LaScPd2InGa [#13], 2/2 superlattice / PBEsol / volume 21 Å³/atom
HfTiIr2 [Pmma], 4 + 4 superlattice / r2SCAN / density of states within about 0.4 eV of the Fermi level 0.748 states/eV per atom
SrCaCo4Ga4 [F222], 1 + 1 superlattice / r2SCAN / mean distance from Ca to its 18 nearest neighbours 3.310 Å
TiRh4ZnCdAl [#123], 1/1 superlattice / PET-MAD-S 1.6 (machine-learned potential) / volume 14 Å³/atom
Al2SeS [Cmmm], 1 + 1 superlattice / HSE06 / calculated band gap 1.0 eV